First-principles data

PBEsol ΔSCF on r2SCAN+rVV10 geometries predicts that an O atom (in C3H6O2; bonded to C, and to Si of the surface) of reacted EtCOOH (turned into C4H9O2 (with CH3 from the slab, on Si)) on amorphous SiO₂ with surface densities of 2.1 OSi(CH3)3 and 2.1 OH per nm² (adsorbate coverage of 0.69 per nm²) (remark: its lab check passed, but had no case like this; one small patch, and a learned potential made the glass; the surface is metastable, as it has a lower form; other products may be lower) has a core-level O 1s binding energy (from the vacuum level of the adsorbate-free surface, calibrated to one measured line) of 536.59 eV and a core-level O 1s binding-energy shift (relative to the substrate's own line) of -0.95 eV. PBEsol ΔSCF on r2SCAN+rVV10 geometries gives a surface O atom (bonded to H and Hf, and to Hf of the adsorbate; donating an H bond to N; 0.1 Å above the adsorbate-free surface's top heavy atom) beside intact adsorbed Hf(NEt2)4 on hydroxylated m-HfO₂(1̄11) with terminal and bridging OH coverages of 2.3 and 2.3 nm⁻² (adsorbate coverage of 0.57 per nm²) (remark: its lab check passed, but had no case like this; at best metastable, as a reacted form is lower) a core-level O 1s binding energy (from the vacuum level of the adsorbate-free surface, calibrated to one measured line) of 535.73 eV and a core-level O 1s binding-energy shift (relative to the substrate's own line) of 0.38 eV. r2SCAN ΔSCF on r2SCAN+rVV10 geometries gives a surface O atom (bonded to 2 H and Al; donating an H bond to Cl; level with the adsorbate-free surface's top heavy atom; one of 2 alike) beside reacted HCl (split into Cl (with no bond to the surface) and H (on O)) on hydroxylated α-Al₂O₃(0001) surface with 5.1 terminal and 5.1 bridging OH groups per nm² (adsorbate coverage of 0.73 per nm²) (remark: its lab check passed, but had no case like this; other products may be lower) a core-level O 1s binding energy (from the vacuum level of the adsorbate-free surface, calibrated to one measured line) of 540.49 eV, a core-level O 1s binding-energy shift (relative to the substrate's own line) of 3.97 eV, an initial-state part of the O 1s shift (relative to the substrate's own line) of 2.68 eV and a final-state (screening) part of the O 1s shift (relative to the substrate's own line) of 1.29 eV. r2SCAN ΔSCF on r2SCAN+rVV10 geometries predicts that a surface O atom (bonded to H and 2 Zn; accepting an H bond from O; 0.2 Å above the adsorbate-free surface's top heavy atom) beside reacted ZnEt2 (split into C2H5Zn (on O) and C2H5 (on Zn)) on hydroxylated wurtzite ZnO(0001), with 5.6 bridging OH per nm² (coverage 0.92 per nm²) (remark: its lab check passed, but had no case like this; the slab has an unscreened polarization field; the slab's own field lowers the top's lines by roughly 0.2 eV against the substrate's; other products may be lower) has a core-level O 1s binding energy (from the vacuum level of the adsorbate-free surface, calibrated to one measured line) of 534.57 eV, a core-level O 1s binding-energy shift (relative to the substrate's own line) of 1.29 eV and an initial-state part of the O 1s shift (relative to the substrate's own line) of 0.27 eV. PBEsol ΔSCF on r2SCAN+rVV10 geometries gives a surface O atom (bonded to H and 2 Ti; level with the adsorbate-free surface's top heavy atom) beside the adsorbed product of the step MeOH → OMe* + H* (MeOH dissociates at a bond to H) on clean rutile TiO₂(110) surface (adsorbate coverage of 0.87 per nm²) (remark: the product may have lower forms) a core-level O 1s binding energy (from the vacuum level of the adsorbate-free surface, calibrated to one measured line) of 537.21 eV and a core-level O 1s binding-energy shift (relative to the substrate's own line) of 1.10 eV. PBEsol ΔSCF on r2SCAN+rVV10 geometries gives a surface O atom (bonded to H and 2 La, and to Ti of the adsorbate; level with the adsorbate-free surface's top heavy atom; one of 2 alike) beside the adsorbed product of the step O-H* + TiCl4 → O-TiCl3* + HCl on hexagonal La₂O₃(0001) hydroxylated to 10.0 OH groups/nm² (adsorbate coverage of 0.83 per nm²) (remark: its lab check passed, but had no case like this; one of several forms of this termination; the surface is metastable, as it has a lower form; the product may have lower forms; a little less sure, as it converged slowly) a core-level O 1s binding energy (from the vacuum level of the adsorbate-free surface, calibrated to one measured line) of 534.71 eV.